DFT results

We ran rev-vdW-DF2 on adsorbed Si$_2$Cl$_6$ on Si–Ti-terminated C54-TiSi$_2$(131) (lattice constants ordered a < b < c) and found that its d$_{min}$(Cl–Ti), adsorbate Cl to surface Ti is 2.61 Å, its r$_{max}$(Cl–Si), adsorbate-internal bonds is 2.11 Å and its Si–Si bond length in the adsorbate is 2.37 Å.